DFT results

| Compound | Symmetry | System | Method | Remark | Specific surface energy [J/m2] |
|---|---|---|---|---|---|
| GaSiO3 | P-31m | (10-11) surface, 10.1 Å film | MS-B86bl | doubtful: it includes the strain energy of another functional's geometry | 1.0 |
| PtCaP (112̄0) surface | P6₃/mmc | 8.0 Å thick film | r2SCAN | - | 1.3 |
| BaB6 | Pm-3m | (311) surface, 6.4 Å film | HSE06 | doubtful: it includes the strain energy of another functional's geometry | 2.4 |
| CoSn4 | Ccce | (010) surface, 17.2 Å film | PBEsol | - | 0.6 |
| AgSbTe2 | Fd-3m | (110) surface, 12.0 Å film | HSE06 | doubtful: it includes the strain energy of another functional's geometry | 0.1 |
| LaCaSi₂ (001) surface | Cmcm | 13.1 Å thick film | BLYP | doubtful: it includes the strain energy of another functional's geometry | 0.7 |
| CsPO₂H₂ (001) surface | Pnma | 11.9 Å thick film | PBEsol | - | 0.1 |
| ordered CsCuS₀.₅Se₀.₅ (010) surface | Amm2 | 10.7 Å thick film | r2SCAN | - | 0.3 |
| BaCaZn | P4/nmm | (110) surface, 10.9 Å film | BEEF-vdW | doubtful: it includes the strain energy of another functional's geometry | 0.4 |
| Au₂TlKTe₂ (112̄0) surface | P3̄m1 | 4.7 Å thick film | HSE06 | doubtful: it includes the strain energy of another functional's geometry | 0.2 |
| ordered Ta₁.₅Nb₁.₅Pt (101̄0) surface | R32 | 10.5 Å thick film | PET-OMAD-S (machine-learned potential) | - | 2.7 |
| YLaBC₂ (100) surface | I4mm | 7.5 Å thick film | PBEsol | doubtful: the cells may differ in a second way, such as a distortion that only some of them made, so their differences needn't come from the stated change | 1.5 |
| CuAgScY (110) surface | P4mm | 4.8 Å thick film | PBEsol | - | 1.2 |
| InZnPtZr (110) surface | F4̄3m | 9.3 Å thick film | GAM | doubtful: it includes the strain energy of another functional's geometry | 1.2 |
| Ir₈Nb (110) surface | I4/mmm | 5.8 Å thick film | PET-OMAD-S (machine-learned potential) | - | 2.8 |
| Pd₂Pt₇ (0001) surface | P3̄1m | 6.8 Å thick film | r2SCAN+rVV10 | - | 2.0 |